Compound; System; Theory; Remark; 2D stress along the metal-oxygen chain axis, positive if tensile [N/m]; in-plane 2D stress along the halogen-bridged direction (positive = tensile) [N/m]
single-layer NbOI2 with the NbOI2 structure; +4% uniaxial strain along the halogen-bridged axis, other axis clamped, relaxed from a polar start; r²SCAN+rVV10; not checked against measurements; 0.21; 2.55